DFT results

| Crystal | Case | Theory | Result |
|---|---|---|---|
| first transition structure for H₃O⁺-assisted scission of the Mo-O bond of MoO₂(OH)-OMoO₂OH, a molecular model of MoO₃, by HF in water | 3 further explicit waters, etchant at 1 mol/L, its parts already together, a path on which the metal first binds the new group; at this point: Mo-F forms | B3LYP-D4/C-PCM | Mo-O bond distance (bond to the leaving group) 1.868 Å; magnitude of the imaginary frequency ν‡ 50 cm^-1; bond-forming Mo–F distance 3.088 Å; angle between the forming bond and the leaving-group bond 75 degrees |
| product-complex minimum on the gas-phase potential energy surface for MoO₂Br₂ + Si(NH₂)₃ → MoOBr₂ + Si(O)(NH₂)₃ | doublet; second reactant: a molecular model of a K centre, which is a threefold Si with an unpaired electron; surface modeled: silicon nitride | ωB97X-D3(BJ) | Mo–O separation for the bond that undergoes scission in the reaction 1.94 Å; Mo-O Mayer bond order (bond broken by the reaction) 0.80; Si–O distance (bond formed in the reaction) 1.63 Å; Mayer bond order for the silicon–oxygen bond established in the course of the reaction 1.22 |